DFT results

At the PBEsol+D3(BJ) level, CuAgHgSnS4 in I-4 shows a ΔH$_{mix}$ relative to Cu$_2$HgSnS$_4$ (I$\bar{4}$2m) and Ag$_2$HgSnS$_4$ (I$\bar{4}$2m) of -3.140 meV atom⁻¹.